Simulation summary

Task: estimate the GGA-PBEsol result for a neutral Cl vacancy (3-fold site) in BaCl2 (Pnma) (24-atom cell).
Answer: total magnetic moment per cell 1.004 Bohr magnetons and maximum site-projected spin moment 0.021 Bohr magnetons

Task: estimate the r²SCAN result for a neutral Zn vacancy defect (v_Zn) (site 5 of 6) in monoclinic S2 Se1 Zn3 (Cm) (36-atom simulation cell) (remark: doubtful: the moment doesn't fit the electron count, so bands are partly filled on this k-mesh).
Answer: total magnetic moment per cell 0.729 Bohr magnetons and maximum site-projected spin moment 0.083 Bohr magnetons

Q: What does r²SCAN+rVV10 give for a neutral O vacancy (site 1 of 3) in CrO3 (Ama2) (32-atom cell)?
A: The total magnetic moment per cell is 2 Bohr magnetons.

Q: What does GGA-PBEsol give for a neutral Ni vacancy defect (v_Ni) in hexagonal CsNiF3 (P6_3/mmc) (30-atom simulation cell)?
A: The total magnetic moment per cell is 12 Bohr magnetons and the maximum site-projected spin moment is 1.878 Bohr magnetons.

Task: estimate the GGA-PBEsol result for a W-on-In substitution (W_In) in rhombohedral indium gallium oxide InGaO3 (R3c) (1 out of 8) (remark: doubtful: the moment doesn't fit the electron count, so bands are partly filled on this k-mesh).
Answer: total magnetic moment per cell 2.482 Bohr magnetons and maximum site-projected spin moment 1.003 Bohr magnetons

Task: estimate the RPBE result for neutral Cu in an interstitial position (Cu_i) in B4 MgSe (36-atom simulation cell) (remark: doubtful: the moment doesn't fit the electron count, so bands are partly filled on this k-mesh).
Answer: total magnetic moment per cell 0.751 Bohr magnetons and maximum site-projected spin moment 0.095 Bohr magnetons

Task: estimate the GGA-PBEsol result for Cd substituting for Al (site 1 of 2) in ScInAl2N4 (I-4) (under -1% of biaxial strain in the (001) plane, 12.5% Cd).
Answer: total magnetic moment per cell 0.998 Bohr magnetons and maximum site-projected spin moment 0.126 Bohr magnetons

Task: estimate the GGA-PBEsol result for Cu substituting for Co in RhCo (R-3m) (1 in 16) (remark: doubtful).
Answer: total magnetic moment per cell 31.45 Bohr magnetons

Task: estimate the LDA+U result for neutral F in an interstitial position (F_i) in tetragonal ordered Hf0.5Ti0.5O2 (P-42_1m) (24-atom simulation cell) (remark: doubtful).
Answer: total magnetic moment per cell 0.001 Bohr magnetons and maximum site-projected spin moment 0.000 Bohr magnetons

Task: estimate the GGA-PBE result for an As-on-S substitution (As_S) (site 4 of 4) in monoclinic Cr1 K1 P2 S7 (C2) (14.3% As doping).
Answer: total magnetic moment per cell 2 Bohr magnetons and maximum site-projected spin moment 2.437 Bohr magnetons

Task: estimate the vdW-DF2 result for a P-on-S substitution (P_S) (next to 3 Mo) in hexagonal tin molybdenum sulfide SnMoS4 (P-6m2) (1 out of 16) (remark: doubtful).
Answer: total magnetic moment per cell 0.082 Bohr magnetons and maximum site-projected spin moment 0.026 Bohr magnetons

Q: What does AM05 give for a N-on-O substitution (N_O) in calcite (CaCO3) (1 out of 24)?
A: The total magnetic moment per cell is 1 Bohr magnetons and the maximum site-projected spin moment is 0.761 Bohr magnetons.

Q: What does HSE give for a Hg-on-Al substitution (Hg_Al) in zinc-blende AlP (1 out of 27) (remark: doubtful)?
A: The total magnetic moment per cell is 1 Bohr magnetons.

Q: What does PBE+D3(BJ) give for a Fe-on-Mo substitution (Fe_Mo) in trigonal Mo1 S3 Se1 W1 (P3m1) (1 out of 4)?
A: The total magnetic moment per cell is 2.005 Bohr magnetons and the maximum site-projected spin moment is 1.734 Bohr magnetons.

Task: estimate the GGA-PBE result for a Ga-on-Si substitution (Ga_Si) (site 1 of 2) in tetragonal Hf1 O8 Si2 Zr1 (I-4m2) (1 out of 6) (remark: doubtful: the moment doesn't fit the electron count, so bands are partly filled on this k-mesh).
Answer: total magnetic moment per cell 0.771 Bohr magnetons and maximum site-projected spin moment 0.070 Bohr magnetons

Task: estimate the LDA result for a Hg-on-Ga substitution (Hg_Ga) in orthorhombic Br2 Cr1 Ga1 S2 (Pmm2) (16.7% Hg doping).
Answer: total magnetic moment per cell 17 Bohr magnetons and maximum site-projected spin moment 3.128 Bohr magnetons

Task: estimate the HSEsol result for a P-on-Se substitution (P_Se) in trigonal Hf1 S3 Se1 Zr1 (P3m1) (1 out of 4) (remark: doubtful).
Answer: total magnetic moment per cell 0.000 Bohr magnetons and maximum site-projected spin moment 0.000 Bohr magnetons

Task: estimate the B3LYP result for a Ta-on-Sn substitution (Ta_Sn) in trigonal S1 Se1 Sn1 (P-3m1) (25% Ta doping) (remark: doubtful).
Answer: total magnetic moment per cell 0.375 Bohr magnetons and maximum site-projected spin moment 0.294 Bohr magnetons

Q: What does TPSS give for an I-on-Se substitution (I_Se) in a sheet of ordered AlSe0.5S0.5 (1 out of 9) (remark: doubtful: the moment doesn't fit the electron count, so bands are partly filled on this k-mesh)?
A: The total magnetic moment per cell is 0.747 Bohr magnetons and the maximum site-projected spin moment is 0.014 Bohr magnetons.

Q: What does PBE+D3(BJ) give for an As-on-S substitution (As_S) (next to 2 Nb and 1 W) in orthorhombic vanadium tungsten niobium sulfide VW2NbS8 (Pmm2) (6.25% As doping) (remark: doubtful)?
A: The total magnetic moment per cell is 0.001 Bohr magnetons and the maximum site-projected spin moment is 0.000 Bohr magnetons.

Task: estimate the r²SCAN result for a neutral Se vacancy defect (v_Se) (site 2 of 2) in trigonal Mo2 S2 Se1 Te1 (P3m1) (36-atom simulation cell) (remark: doubtful).
Answer: total magnetic moment per cell 0.118 Bohr magnetons and maximum site-projected spin moment 0.035 Bohr magnetons

Q: What does GGA-PBE give for a N-on-O substitution (N_O) (3-fold site) in orthorhombic indium aluminum oxide InAlO3 (Imma) (8.33% N doping)?
A: The total magnetic moment per cell is 1 Bohr magnetons and the maximum site-projected spin moment is 0.621 Bohr magnetons.

Q: What does r²SCAN give for a neutral O vacancy (next to 1 Nb and 2 V) in NbVO5 (Cm) (28-atom cell)?
A: The total magnetic moment per cell is 2 Bohr magnetons.

Task: estimate the optB88-vdW result for neutral interstitial Al (Al_i) in aluminum nitride AlN (36-atom simulation cell) (remark: doubtful: the moment doesn't fit the electron count, so bands are partly filled on this k-mesh).
Answer: total magnetic moment per cell 0.704 Bohr magnetons and maximum site-projected spin moment 0.111 Bohr magnetons